First-principles data

trigonal intermetallic Ba2Cu [P-3m1, trigonal] / DFT-LDA / formation energy 0.09 eV atom⁻¹
Ta2V4AsP5 [Cm] / SevenNet-0 (machine-learned potential) / formation energy -0.74 eV atom⁻¹
hexagonal V4C2PS [P-6m2, hexagonal] / r²SCAN+SOC / formation energy -0.84 eV atom⁻¹
tetragonal ordered Ga0.5Al1.5NSb [P-4m2, tetragonal] / GGA-PBEsol / formation energy -0.56 eV atom⁻¹
tetragonal Ag2PS4 [I-42m, tetragonal] / PET-OMat-S (machine-learned potential) / formation energy -0.14 eV atom⁻¹
W4RhAl5 [P4/m] / HSE06 hybrid DFT (remark: doubtful: it includes the strain energy of another functional's geometry) / formation energy -0.07 eV atom⁻¹
Sc2AgSn [Fm-3m] / rev-vdW-DF2 / formation energy -0.48 eV atom⁻¹
cubic ordered Mg0.875Zn0.125 [Fm-3m, cubic] / r²SCAN+D3(BJ)+SOC / formation energy 0.03 eV atom⁻¹
VMoN2 [Pnnm] / PET-MAD-S 1.6 (machine-learned potential) / formation energy -0.86 eV atom⁻¹
triclinic zinc thallium fluoride (ZnTlF6) [P-1, triclinic] / PET-MAD-S 1.6 (machine-learned potential) (remark: doubtful: it includes the strain energy of another functional's geometry) / formation energy -1.92 eV atom⁻¹
rhombohedral Bi3SbSe6 [R3m, rhombohedral] / optB88-vdW / formation energy -0.33 eV atom⁻¹
orthorhombic ordered Sc0.25In0.5Al0.25N [Pmm2, orthorhombic] / DFT-LDA / formation energy -0.85 eV atom⁻¹